First-principles data

Hf$_3$MoAs$_6$ (P-31m) by r2SCAN+rVV10 -> cell volume per atom 22.3 A^3/atom
ZnCr$_2$ZrSe$_6$ (I4$_1$/amd) by r2SCAN+rVV10 -> highest magnetic moment on any atom 2.89 Bohr magnetons, saturation magnetisation μ_0M_s 0.00 T, magnetic energy difference ΔE = E$_{other}$ − E$_{FM}$ (lowest-energy other order) -6 meV per magnetic atom
Y$_3$MnO$_6$ (R-3) by r2SCAN+U -> magnetic moment per atom 0.40 Bohr magnetons per atom
NiCoMnMo$_4$B$_7$N$_7$SeS$_7$Br$_3$Cl$_3$ (P3) by r2SCAN+rVV10 (remark: the magnetic order is undecided) -> highest magnetic moment on any atom 4.48 Bohr magnetons, saturation magnetisation μ_0M_s 0.00 T, magnetic energy difference ΔE = E$_{other}$ − E$_{FM}$ (lowest-energy other order) -1 meV per magnetic atom
Y$_2$Zr$_2$O$_7$ (P-1) by HSE06 -> calculated bandgap energy 5.57 eV
ScIr$_3$B (100) surface (Pm-3m) by r2SCAN -> E$_{surf}$ 2.16 J/m^2
Ru$_5$PdGa$_6$ (Immm) by r2SCAN -> formation energy -0.41 eV atom⁻¹
NaMgAlIrO6 (C2) by r2SCAN+rVV10 -> B$_0$ 68 GPa
TlFeO(CO3) (P21/c) by r2SCAN+U -> cell volume per atom 15.1 A^3/atom
Zn$_2$CoF$_6$ (R-3m) by r2SCAN+U -> cell volume per atom 12.2 A^3/atom
KSb$_5$O$_{12}$ (R3m) by r2SCAN -> formation energy -1.53 eV atom⁻¹
Ni$_2$Sb$_2$Se$_5$ (P2$_1$/m) by r2SCAN+rVV10 -> cell volume per atom 21.5 A^3/atom
Nb$_2$Rh$_2$B$_3$ (Pca2$_1$) by r2SCAN -> magnetic moment per atom 0.00 Bohr magnetons per atom
TiTa2VCr5 (Imm2) by r2SCAN -> formation energy 0.00 eV atom⁻¹
Ca$_4$TiAs$_4$ (P-43n) by r2SCAN -> formation energy -1.32 eV atom⁻¹
TaNbRu$_2$ (I4/mmm) by r2SCAN -> formation energy -0.29 eV atom⁻¹